DFT results

bare C54-TiSi2(001), Br atom (bonded to Ti, and to Ti of the surface; Br-Ti 2.52 Å, Br-surface Ti 2.58 Å; one of 2 alike) of intact adsorbed TiBr4, coverage 0.64 per nm² | RPBE ΔSCF on r²SCAN+rVV10 geometries (remark: not checked against measurements; the thin slab distorts; the surface is metastable, as it has a lower form; partly dissociated, with a bond stretched by over 18%) | Br 3d5/2 binding energy shift relative to Br bonded to Ti in gas-phase TiBr4 (work function of the adsorbate-free surface added) -2.81 eV